Calculated properties

DFT-r2SCAN run on F6NaTa (P42/mcm, tetragonal) finished: static k value = 11.2